Simulation summary

crystal	space group	case	theory	computed minimum direct band gap [eV]
AlBAs2	P-4m2	(100) surface, 9.1 Å film	r2SCAN+D3(BJ)-ATM	0.576